Computed values

## Sr3Ca3Si10 [C2]
HSE06 results
D(E) averaged from about 0.4 eV below to about 0.4 eV above EF: 0.307 states/eV per atom

## VZrPt2S8 [P3m1]
r2SCAN+rVV10 results
D(E) averaged from about 0.4 eV below to about 0.4 eV above EF: 0.272 states/eV per atom
spin polarization near the Fermi level: 67.48 %
maximum local spin moment: 1.389 Bohr magnetons

## RhCo3Ni2Ga6 [I4/mmm], -1.5% biaxial strain in the (110) plane
r2SCAN results
D(E) averaged from about 0.4 eV below to about 0.4 eV above EF: 0.341 states/eV per atom
spin polarization near the Fermi level: 9.69 %
maximum local spin moment: 1.145 Bohr magnetons
E(ε) − E(0): 3.255 meV per atom
average in-plane stress (tensile positive): -2.710 GPa

## Cr2TiNbN4 [P2/m], spins parallel
r2SCAN results
D(E) averaged from about 0.4 eV below to about 0.4 eV above EF: 0.381 states/eV per atom
spin polarization near the Fermi level: -2.98 %
maximum local spin moment: 2.589 Bohr magnetons

## Ba2CoPtN [P4/mmm], at 6 GPa
OFR2 results
D(E) averaged from about 0.4 eV below to about 0.4 eV above EF: 0.347 states/eV per atom
maximum local spin moment: 0.938 Bohr magnetons

## NbCo2 [P63/mmc]
HSE06 results
D(E) averaged from about 0.4 eV below to about 0.4 eV above EF: 0.496 states/eV per atom
spin polarization near the Fermi level: -8.13 %
maximum local spin moment: 2.039 Bohr magnetons

## GeP2 [Pa-3]
rSCAN results
D(E) averaged from about 0.4 eV below to about 0.4 eV above EF: 0.224 states/eV per atom

## Ni3Ti-type TiPt3, +1% biaxial strain in the (0001) plane
r2SCAN results
remark: doubtful: the average over energy may be far from the value at the Fermi level itself, and can even change the other way
D(E) averaged from about 0.4 eV below to about 0.4 eV above EF: 0.505 states/eV per atom

## HfNb3In2 [P1], -2% biaxial strain in the (001) plane
HSE06 results
D(E) averaged from about 0.4 eV below to about 0.4 eV above EF: 0.522 states/eV per atom
E(ε) − E(0): 11.42 meV per atom
average in-plane stress (tensile positive): -4.731 GPa

## 1T'-molybdenum ditelluride, +1.12% shear strain between [001] and [010]
rev-vdW-DF2 results
D(E) averaged from about 0.4 eV below to about 0.4 eV above EF: 0.377 states/eV per atom
E(ε) − E(0): 0.265 meV per atom
shearing stress (τ): 0.300 GPa

## TaW3SSe7 [P3m1]
HSE06+D3(BJ) results
D(E) averaged from about 0.4 eV below to about 0.4 eV above EF: 0.144 states/eV per atom

## Fe2PtNi9 [P4/mmm]
PBEsol results
D(E) averaged from about 0.4 eV below to about 0.4 eV above EF: 1.081 states/eV per atom
spin polarization near the Fermi level: -49.55 %
maximum local spin moment: 2.804 Bohr magnetons
magnetocrystalline anisotropy energy (positive for an easy axis): -0.129 meV per atom
E_MCA/V (easy axis positive): -1.894 MJ/m³
orbital magnetic moment μL of the most magnetic species: 0.044 Bohr magnetons

## SrCu2O3 [Pmmn], -3% uniaxial strain along [001]
r2SCAN results
D(E) averaged from about 0.4 eV below to about 0.4 eV above EF: 0.294 states/eV per atom

## SnGePb4 [P3m1]
LDA results
D(E) averaged from about 0.4 eV below to about 0.4 eV above EF: 0.232 states/eV per atom

## PdTi7Ge4 [P-3m1]
PBEsol results
D(E) averaged from about 0.4 eV below to about 0.4 eV above EF: 0.791 states/eV per atom

## NbMo3Se6Te2 [P3m1]
mBEEF results
D(E) averaged from about 0.4 eV below to about 0.4 eV above EF: 0.282 states/eV per atom

## NbPd6Cu [Cmmm], P4/mmm order
PBEsol results
D(E) averaged from about 0.4 eV below to about 0.4 eV above EF: 0.771 states/eV per atom

## BaOsGeO6 [P-31m]
PBEsol results
D(E) averaged from about 0.4 eV below to about 0.4 eV above EF: 0.801 states/eV per atom
total-energy difference E − E(ordered P312): 120.8 meV per atom

## Be2Ag4SiGeTe8 [Amm2]
PBEsol results
D(E) averaged from about 0.4 eV below to about 0.4 eV above EF: 0.252 states/eV per atom

## Ti4InAs3 [P63/mmc]
r2SCAN results
D(E) averaged from about 0.4 eV below to about 0.4 eV above EF: 0.646 states/eV per atom
GH: 59.78 GPa
Young's modulus (Voigt–Reuss–Hill average): 151.5 GPa
elastic stiffness constant C11: 168.8 GPa
elastic stiffness constant C12: 70.71 GPa
elastic stiffness constant C13: 82.99 GPa

## Ta4Co3Ir3Al6 [C2]
optB88-vdW results
D(E) averaged from about 0.4 eV below to about 0.4 eV above EF: 0.824 states/eV per atom
spin polarization near the Fermi level: -5.30 %
maximum local spin moment: 0.774 Bohr magnetons

## Pd2TeSe3 [Pc], +1.5% biaxial strain in the (010) plane, other dimensions held
EV93 results
D(E) averaged from about 0.4 eV below to about 0.4 eV above EF: 0.584 states/eV per atom

## Pd3TaTeSe7 [Pm], +2.4% uniaxial strain along [001]
HSE06+D3(BJ) results
D(E) averaged from about 0.4 eV below to about 0.4 eV above EF: 0.298 states/eV per atom
E(ε) − E(0): 2.889 meV per atom
σ_uniaxial (tensile > 0): 1.923 GPa

## Ni3Se4 (trinickel tetraselenide) [Fd-3m]
PBEsol results
D(E) averaged from about 0.4 eV below to about 0.4 eV above EF: 0.629 states/eV per atom
GH: 34.76 GPa
Young's modulus (Voigt–Reuss–Hill average): 94.54 GPa
elastic stiffness constant C11: 159.9 GPa
elastic stiffness constant C12: 88.83 GPa
elastic stiffness constant C44: 34.25 GPa